Computed values

Q: What does DFT (r2SCAN) give for InLuSb2O8 [Cm, No. 8]?
A: The electron effective mass is 0.34 electron masses.

Q: What does DFT (PBEsol) give for Na2FrAsSe4 [I-42m, No. 121]?
A: The electron effective mass is 0.73 electron masses.

Task: estimate the DFT (r2SCAN) result for Al4Ga3Sb7 [R3m, No. 160].
Answer: electron effective mass 0.07 electron masses

Q: What does DFT (LDA) give for PtCs2I2Br2 [Pmm2, No. 25]?
A: The electron effective mass is 0.75 electron masses.

Q: What does DFT (LDA) give for Be2ZnCdTe4 [Pm]?
A: The electron effective mass is 0.13 electron masses.

Task: estimate the DFT (r2SCAN) result for K2PbZnF6 [Fm-3m].
Answer: electron effective mass 0.72 electron masses

Task: estimate the DFT (r2SCAN) result for MoAgLiO4 [I-4, No. 82].
Answer: electron effective mass 0.94 electron masses

Task: estimate the DFT (r2SCAN) result for Rb4H3Cl [Pm-3m].
Answer: electron effective mass 0.51 electron masses